* Au1 Zr2 (I4/mmm, No. 139): DFT (PBE) density of states within about 0.2 eV of the Fermi level 0.534 states/eV per atom, mean Fermi velocity 4.193 10⁵ m/s
* B1 N2 Sb1 (Pmmn, No. 59), P = 3 GPa: DFT (PBEsol) density of states within about 0.2 eV of the Fermi level 0.281 states/eV per atom
* Li1 Ni1 (Pm-3m, No. 221): DFT (PBE) (remark: doubtful) density of states within about 0.2 eV of the Fermi level 0.809 states/eV per atom
* Nb2 W3 (Fmmm, No. 69): DFT (PBE) density of states within about 0.2 eV of the Fermi level 0.525 states/eV per atom
* AlB3N2As2 (Pmm2), on the lattice of AlB3N2P2: DFT-LDA (remark: doubtful: this method may have relaxed the cell to another structure than the given one) density of states within about 0.2 eV of the Fermi level 0.269 states/eV per atom
* Cd1 Cu2 O3 (I-4m2, No. 119): DFT (PBE) density of states within about 0.2 eV of the Fermi level 0.424 states/eV per atom, spin polarisation near the Fermi level -41.15 %, largest spin moment on one atom 0.574 μB
* Hf2 Ni1 Si4 Zr1 (Pm, No. 6), +1% uniaxial strain parallel to [010]: DFT-LDA density of states within about 0.2 eV of the Fermi level 0.506 states/eV per atom
* La1 Re3 Si2 (P6/mmm, No. 191), +3% (0001) biaxial strain, out-of-plane dimension fixed: DFT (PBE) (remark: doubtful: the k-mesh, or the interpolation on it, may be too coarse) density of states within about 0.2 eV of the Fermi level 0.830 states/eV per atom
* H1 Ta1 V1 (Cm, No. 8), -2% (001) biaxial strain: DFT (PBEsol) density of states within about 0.2 eV of the Fermi level 0.603 states/eV per atom, mean Fermi velocity 4.472 10⁵ m/s, energy relative to the unstrained cell 6.981 meV/atom, mean in-plane stress, positive in tension -5.439 GPa
* Bi2 Cd1 (P6/mmm, No. 191), keeping the TlBi2 lattice: revTPSS density of states within about 0.2 eV of the Fermi level 0.578 states/eV per atom, mean Fermi velocity 8.952 10⁵ m/s
* TiReS4 (P-6m2), at 1 GPa: optB86b-vdW density of states within about 0.2 eV of the Fermi level 0.728 states/eV per atom
* Mn3 Si1 (Pm-3m, No. 221), keeping the Ni3Si lattice: DFT (PBE) density of states within about 0.2 eV of the Fermi level 0.977 states/eV per atom, spin polarisation near the Fermi level 62.21 %, largest spin moment on one atom 1.548 μB [observed: unstrained Mn3 Si1 (Heusler type, Fm-3m): ordered moment 0.2 μB (for Mn, Mn II site, approximate)]
* Mo1 S4 Ti1 (Cm, No. 8): r2SCAN+rVV10 density of states within about 0.2 eV of the Fermi level 0.549 states/eV per atom
* Ge2 Nb1 (I4/mmm, No. 139): r2SCAN meta-GGA density of states within about 0.2 eV of the Fermi level 0.288 states/eV per atom, mean Fermi velocity 7.569 10⁵ m/s
* ordered Si2.5Sn0.5C2 (R3m, No. 160), P = 3 GPa: rev-vdW-DF2 density of states within about 0.2 eV of the Fermi level 0.217 states/eV per atom
* Li2Ga (P63/mmc): DFT (PBE) density of states within about 0.2 eV of the Fermi level 0.342 states/eV per atom, Drude plasma energy (mean over directions) 6.481 eV, Drude plasma energy (in the basal plane) 6.238 eV, Drude plasma energy (along c) 6.942 eV, resistivity times mean free path, ρλ (mean over directions) 10.36 10⁻¹⁶ Ω m², resistivity times mean free path, ρλ (in the basal plane) 11.02 10⁻¹⁶ Ω m²
* Ag3 Cu3 Sn2 (Pm, No. 6), +2% uniaxial strain parallel to [100]: DFT (PBE) (remark: doubtful: the k-mesh, or the interpolation on it, may be too coarse) density of states within about 0.2 eV of the Fermi level 0.268 states/eV per atom
* Co1 Fe3 Ni1 Pt1 (P4mm, No. 99): r2SCAN meta-GGA density of states within about 0.2 eV of the Fermi level 0.870 states/eV per atom, spin polarisation near the Fermi level -68.76 %, largest spin moment on one atom 3.128 μB
* Mo1 S4 Sn1 (P-3m1, No. 164): DFT (PBE) density of states within about 0.2 eV of the Fermi level 0.239 states/eV per atom
* C3 Ge2 Nb1 Si4 (P3m1, No. 156): DFT (PBE) density of states within about 0.2 eV of the Fermi level 0.381 states/eV per atom
* La1 Ru3 Si2 (P6/mmm, No. 191), +3% (0001) biaxial strain: DFT (PBEsol) density of states within about 0.2 eV of the Fermi level 0.711 states/eV per atom
* Bi1 Fe2 O6 Sc1 (R3, No. 146), NM calculation: DFT (PBE) density of states within about 0.2 eV of the Fermi level 0.878 states/eV per atom
* Mo1 Ti1 (Cmmm, No. 65), -1% (001) biaxial strain: DFT (PBEsol) density of states within about 0.2 eV of the Fermi level 1.262 states/eV per atom, mean Fermi velocity 4.292 10⁵ m/s
* Al3 Pt1 Ru4 Ti2 (R3m, No. 160), -1.5% uniaxial strain parallel to [0001]: DFT (PBE) density of states within about 0.2 eV of the Fermi level 0.340 states/eV per atom, energy relative to the unstrained cell 2.932 meV/atom, uniaxial stress, positive in tension -4.351 GPa
* Ba1 Mg2 Pb2 (P4/nmm, No. 129), -0.75% (001) biaxial strain: AM05 density of states within about 0.2 eV of the Fermi level 0.223 states/eV per atom
* In1 Te1 Th1 (P4/nmm, No. 129), keeping the ThBiTe lattice: r2SCAN meta-GGA density of states within about 0.2 eV of the Fermi level 0.553 states/eV per atom, shear modulus (Hill average) 31.26 GPa, Young's modulus (Hill average) 78.29 GPa, elastic constant C11 84.46 GPa, elastic constant C12 44.62 GPa, elastic constant C13 33.35 GPa
* Se4 Sn1 Ta1, two-dimensional crystal, in-plane ε_xx = ε_yy = +2%: AM05 density of states within about 0.2 eV of the Fermi level 0.451 states/eV per atom, energy relative to the unstrained cell 7.474 meV/atom, mean in-plane stress, positive in tension 1.291 N/m
* Br1 Nb1 Sb1 (P3m1, No. 156), +1% (0001) biaxial strain, out-of-plane dimension fixed: AM05 density of states within about 0.2 eV of the Fermi level 0.749 states/eV per atom, mean Fermi velocity 3.321 10⁵ m/s
* Hf2CN (R-3m), +3% biaxial strain in the (11-20) plane, other dimensions held: DFT (PBE) density of states within about 0.2 eV of the Fermi level 0.238 states/eV per atom, mean Fermi velocity 8.610 10⁵ m/s, energy relative to the unstrained cell 39.26 meV/atom, mean in-plane stress, positive in tension 16.26 GPa
* H2 Lu1 (Fm-3m, No. 225), keeping the LaH2 lattice: r2SCAN meta-GGA density of states within about 0.2 eV of the Fermi level 0.242 states/eV per atom, mean Fermi velocity 6.511 10⁵ m/s, shear modulus (Hill average) 22.61 GPa, Young's modulus (Hill average) 37.39 GPa, elastic constant C11 53.14 GPa, elastic constant C12 -12.68 GPa
* ordered PdSe0.5Te0.5 (P-6m2, No. 187): DFT (PBE) density of states within about 0.2 eV of the Fermi level 0.550 states/eV per atom, shear modulus (Hill average) 11.40 GPa, Young's modulus (Hill average) 33.01 GPa, elastic constant C11 124.6 GPa, elastic constant C12 106.8 GPa, elastic constant C13 81.59 GPa
* C3 Ta2 V1 (Immm, No. 71), +2.4% (100) biaxial strain, out-of-plane dimension fixed: DFT (PBEsol) density of states within about 0.2 eV of the Fermi level 0.456 states/eV per atom, energy relative to the unstrained cell 26.74 meV/atom, mean in-plane stress, positive in tension 17.18 GPa